Q: What does GGA-PBEsol give for Li2O in Fm-3m (+1.5% uniaxial strain along [111])?
A: The cell parameter a is 4.599 Å, the ρ is 2.040 g/cc, the mean nearest-neighbor separation is 1.984 Å, the shortest O–X distance (X in the first shell) is 1.984 Å, the longest O–neighbour distance in the first coordination sphere is 2.015 Å and the strain averaged over the two transverse directions is -0.307 %.
Experiment gives unstrained Li2O (cF12, Fm-3m) a = 4.63 Å. Experiment gives unstrained Li2O (fluorite, Fm-3m) a density of 2.01 g/cm³ (X-ray).

Q: What does HSE give for ScSe in P6$_3$mc (remark: doubtful: it includes the strain energy of another functional's geometry)?
A: The energy per atom referenced to the P63/mmc structure is 471.3 meV atom⁻¹.

Q: What does r²SCAN give for TiMgF$_6$ in Fm$\bar{3}$m (remark: without LO-TO splitting)?
A: The highest-frequency Γ mode without LO–TO splitting is 681 1/cm.

Q: What does GFN1-xTB (tight binding) give for CSi$_{11}$ in Pmm2?
A: The cell volume per atom is 20 Å^3/atom.